* Ni2ScSi2 (I4/mmm), temperature: 1600: PET-MAD corrected by r2SCAN spread in axial thermal expansivity (largest minus smallest) from 300 to 1600 K, by molecular dynamics with an interatomic potential corrected by density functional theory 24.6 ppm/K